Calculated properties

Measurements on unstrained OsO2 (rutile, P42/mnm) find a density of 11.4 g/cm³. Measurements on unstrained OsO2 (tetragonal, P42/mnm) find a = 4.51, c = 3.19 Å. At the PBEsol level, tetragonal OsO₂ (osmium oxide) in P4₂/mnm (under biaxial strain of +1% in the (001) plane) shows a cell parameter a of 4.499 angstrom, a cell length c of 3.160 angstrom, a calculated density of 11.54 g/cm^3, a mean distance to the closest neighbouring atom of 1.957 angstrom, a shortest bond length from Os to its first coordination sphere of 1.957 angstrom and a maximum first-shell bond length around osmium of 1.998 angstrom.